DFT results

According to HSE06 on r2SCAN geometries, an O atom (bonded to 3 Ga; 3.94 Å from the defect) at an O vacancy holding two H (charge +2; as one H on metal and a hydroxyl; the missing O was bonded to 1 In, 1 Ga and 1 Zn; nearest metals Ga at 2.1 Å, Zn at 2.2 Å, In at 2.7 Å, Ga at 2.8 Å and Zn at 3.1 Å) in amorphous In-Ga-Zn-O (In:Ga:Zn = 1:4:1) (remark: such values missed their lab check; a learned potential made the glass) has a quadrupole coupling C_Q of ¹⁷O of 6.40 MHz.

According to r2SCAN on r2SCAN+rVV10 geometries, one triplet O2 molecule in amorphous Al3O3N (remark: not checked against measurements; a learned potential made the glass; the search can miss sites where the gas takes an electron or reacts; for the intact gas, which may also react with the glass; may be too low, as a cell with no path isn't counted; in some cells the gas reacts beyond the saddle, or the gas is partly an ion, which semilocal DFT favours, or some of the gas's spin passes to the glass, or the barrier is only a lower bound for its path, or a lower path may be missing) has a barrier to permeation (highest point of the easiest path through the glass, relative to the free gas, median over 4 cells) of 4.81 eV.

At the HISS level, a niobium–silicon defect pair (Nb<sub>Hf</sub>–Si<sub>Hf</sub>) in baddeleyite-type hafnium(IV) oxide (spin magnetic moments of 1 and 2 μB in charge states 0 and -1, respectively, metastable in charge state -1) shows a mass-weighted displacement ΔQ between the charge states (0/-1) of 1.46 amu^½ Å and a largest displacement of an atom between the charge states (0/-1) of 0.14 Å.

At the hybrid DFT (HSE06) level, a germanium–hafnium defect pair (Ge<sub>Y</sub>–Hf<sub>Y</sub>) in cubic yttrium sesquioxide (No. 206) (lowest formation energy configuration for each q) (remark: not checked against measurements) shows a change in formation energy at a hydrostatic volume change of -1.5% (charge -2, Fermi level at the valence band top) of 64 meV, a change in formation energy at a hydrostatic volume change of +1.5% (charge -2, Fermi level at the valence band top) of -74 meV, a change in formation energy at -2% biaxial strain in the (001) plane in the most favourable orientation (charge -2, Fermi level at the valence band top) of -80 meV, a change in formation energy at +2% biaxial strain in the (001) plane in the most favourable orientation (charge -2, Fermi level at the valence band top) of -357 meV, a change in formation energy at -1% strain under uniaxial stress along [110] in the most favourable orientation (charge -2, Fermi level at the valence band top) of -63 meV and a change in formation energy at +1% strain under uniaxial stress along [110] in the most favourable orientation (charge -2, Fermi level at the valence band top) of -74 meV.

At the r2SCAN+rVV10 level, the reaction O-H* + Si2Cl6 → O-Si(SiCl3)Cl2* + HCl (first ligand exchange; SiCl3 = trichlorosilyl) on SiO<sub>2</sub>(0001) face of α-quartz with a geminal silanol density of 9.7 per nm² (A = 1.44 nm² per surface cell) (remark: not checked against measurements) shows an adsorption energy before reaction (negative if bound) of -0.55 eV, a reaction energy (from the separated reactants to the separated products) of -0.21 eV, a reaction energy (from the separated reactants to the separated products, at the best site found) of -0.37 eV, a reaction energy (from the separated reactants to the adsorbed products, before desorption) of -0.56 eV and a desorption energy of the gaseous product of 0.35 eV.

At the LAK on r2SCAN geometries level, a Zn atom (bonded to 4 O at 1.84 to 2.17 Å) in a-Ga-Zn-O (cation ratio Ga:Zn = 1:2) (quenched structure 3, no defects) (remark: such values missed their lab check; a learned potential made the glass) shows a quadrupole coupling C_Q of ⁶⁷Zn of -28.6 MHz.

At the r2SCAN+rVV10 level, the reaction Sn (adatom) + Si (top layer) → Sn (top layer) + Si (adatom) (an adatom's exchange into the top layer) on clean Si<sub>0.5</sub>Ge<sub>0.5</sub>(001)-(2×1) strained to Si (−2.0%) (A = 2.36 nm² per surface cell) (remark: not checked against measurements; a structure isn't fully relaxed; one random arrangement of the alloy) shows an activation barrier of 1.63 eV and a reverse barrier of 1.01 eV.

At the r2SCAN on HSE06 geometries level, a chlorine–tantalum defect pair (Cl<sub>O</sub>–Ta<sub>Zr</sub>) in baddeleyite (zirconium(IV) oxide) (charge -1, spin 1/2, on the O site with 3 Zr at a mean 2.09 Å, about C1 symmetry, nucleus: Cl with 1 Ta at 2.39 Å, 2 Zr at 2.45 to 2.60 Å and 3 O at 2.62 to 2.73 Å, part of the defect, 2.39 Å from the atom with the most spin) (remark: this charge is never the stable one; the isotropic part lacks core polarization; in a test radical the isotropic part was over 25% off the all-electron value) shows an isotropic ³⁵Cl hyperfine coupling a of 2.31 MHz and an axial ³⁵Cl hyperfine coupling b (A∥ = a + 2b) of -0.66 MHz.

At the DFT (LDA) level, 1L-NbOI<sub>2</sub> (NbOI<sub>2</sub>-type) (at +2% strain along the halogen-bridged axis with the other axis held, in a form with no polar shift, on the polar form's lattice) (remark: not checked against measurements; it has no polar well) shows an energy relative to the polar form of 0.0 meV per 8-atom cell.

At the LAK on r2SCAN geometries level, ZnTe (F-43m) with Li on 6.25% of the Zn sites (1.1×10²¹ cm⁻³) (periodic array of neutral dopants, at the undoped r2SCAN+rVV10 lattice, no spin-orbit coupling) (remark: not checked against measurements) shows a band velocity relative to the undoped band's (corrected for the array's band folding, at the Fermi surface) of 0.95, a spectral weight kept by the unfolded band (at the Fermi surface) of 94 %, a share of the band on Li (at the Fermi surface) of 0.8 % and a share of the band on the replaced atom before doping (at the Fermi surface) of 1.2 %.

At the r2SCAN+rVV10 level, a regular Si-N bond in the near-interface region between nitrided SiO<sub>2</sub> and the polar faces of 4H-SiC (1.6 Å into the amorphous SiO2 from interface 1, the Si face, (0001), of 4H-SiC against nitrided SiO2, total charge 0, reaction: Si-N + H2 → Si-H + H-N) (remark: one path at one site in one model; may include a change elsewhere in the stack; not checked against measurements) shows a forward barrier of 2.22 eV, a reverse barrier of 1.33 eV and a reaction energy (final less initial state) of 0.89 eV.

At the r2SCAN ΔSCF on r2SCAN+rVV10 geometries level, an N atom (in C16H40N4Ta, which has no bond to the surface; bonded to H, 2 C and Ta) of reacted Ta(NtBu)(NEt2)3 (turned into C16H40N4Ta (with H from the slab, with no bond to the surface)) on Ru(0001), with a full layer of H in fcc hollows (coverage 0.63 per nm²) (remark: its lab check passed, but had no case like this; other products may be lower; the hole is probably overscreened in this small cell) shows a core-level N 1s binding energy (from the Fermi level, calibrated to one measured line) of 400.80 eV.

According to DFT (r2SCAN), an O atom (bonded to 4 In; 3.83 Å from the defect) at interstitial H (charge -1; as H on metal; nearest metals In at 1.7 Å, In at 1.8 Å, In at 2.7 Å, Zn at 3.4 Å and Zn at 3.6 Å) in a-In-Zn-O (cation ratio In:Zn = 5:1) (remark: not checked against measurements; a learned potential made the glass; usually not the lowest form at this charge; without the cell's charged background, about 0.2 eV higher per unit of positive charge; with the core hole its sign may differ) has an initial-state O 1s binding-energy shift (relative to its element's mean in the defect-free film) of 0.30 eV and an initial-state O 1s binding-energy shift (relative to the same atom without the defect) of -0.10 eV.

According to HSE06 ΔSCF on r2SCAN+rVV10 geometries, an N atom (in C12H33N4Zr; bonded to 2 C and Zr, and to Ga of the surface) of reacted Zr(NEtMe)4 (turned into C12H33N4Zr (with H from the slab, on Ga and O)) on InGaZnO<sub>4</sub> (amorphous, 6.9 surface OH per nm²) (adsorbed at an areal density of 0.43/nm²) (remark: its lab check passed, but had no case like this; one small patch, and a learned potential made the glass; the surface is metastable, as it has a lower form; other products may be lower) has a core-level N 1s binding energy (from the vacuum level of the adsorbate-free surface, calibrated to one measured line) of 403.11 eV.

At the harmonic transition-state theory on r2SCAN+rVV10//rev-vdW-DF2 level, the reaction Al(CH3)* + H* → Al* + CH4* on Pt(111) (remark: the same calculation in rev-vdW-DF2 missed its lab check on barriers) shows a log10 of the forward rate constant in s⁻¹ (200 °C, per site at unit coverages) of -4.3, a log10 of the forward rate constant in s⁻¹ (300 °C, per site at unit coverages) of -1.4, a log10 of the forward rate constant in s⁻¹ (400 °C, per site at unit coverages) of 0.6 and a log10 of the backward rate constant in s⁻¹ (300 °C, per site at unit coverages) of 5.6.

At the ωB97X-D3(BJ) level, Nb(CH<sub>3</sub>O)<sub>5</sub> + SiH<sub>4</sub> → Nb(CH<sub>3</sub>O)<sub>4</sub>(SiH<sub>3</sub>) + CH<sub>3</sub>OH (silylation, gas phase) shows a reaction entropy at 298 K and 1 bar of 26.7 J/(mol K).